1. Ga₂HfN₅Ta in Pm, no. 6: DFT (r2SCAN) formation energy -1.06 eV/atom
2. FeCoGa2 in P4/mmm: DFT (r2SCAN) formation energy -0.06 eV/atom
3. GdV in C2/m, no. 12: DFT (r2SCAN) volume 24.3 Å³/atom
4. BiCdNa(100) surface in Pnma, no. 62: DFT (r2SCAN) surface energy 0.30 J/m2